Calculated properties

formula  case  theory  remark  wave number (harmonic) [cm⁻¹]
α-cristobalite SiO2(101) with 4.9 single silanols per nm²  band of the O-C stretch of CH2 bonded to C and O (mixed with the bend of OH bonded to Si; the higher in wavenumber of 2 such; one mode per cell) at the reacting site after the step O-HfCl3* + glycol → O-HfCl2(OCH2CH2OH)* + HCl (earlier: HfCl4 binds at O-H and loses Cl as HCl), 1.6 nm² cell  r²SCAN+rVV10  such values missed their lab check in r2SCAN+rVV10; the product may have lower forms  1092
otherwise hydrogen-terminated Si(110) surface  band of the umbrella of CH3 bonded to Ge (one mode per cell) at the reacting site before the step CH3* + H* → CH4(g) (at two bonded surface atoms (Ge-CH3 and Ge-H)), 1.3 nm² cell  PBEsol  -  1179
pristine Mo(110)  band of the bend of CH bonded to two C and two Mo (mixed with the C-C stretch of CH bonded to two C and two Mo; C-C stretch of CH bonded to two C and Mo; the 2nd highest in wavenumber of 7 such; one mode per cell) at the reacting site before the step C5H5* + H* → CpH (earlier: CpH dissociates at a bond to H), 1.1 nm² cell  PBEsol  such values missed their lab check in r2SCAN+rVV10  1249
β-Si3N4(0001) with 6.0 NH2 and 6.0 NH per nm²  band of the antisymmetric N-C stretch of CH3 bonded to N (one mode per cell) at the reacting site after the step N-Hf(NH2)(NMe2)2* + NH3 → N-Hf(NH2)2(NMe2)* + HNMe2 (earlier: Hf(NMe2)4 binds at N-H and loses NMe2 as HNMe2, then NH3 replaces the grafted group's NMe2 with NH2, releasing HNMe2), 1.5 nm² cell  PBEsol  such values missed their lab check in r2SCAN+rVV10; another conformer than in r2SCAN+rVV10; the product may have lower forms  1181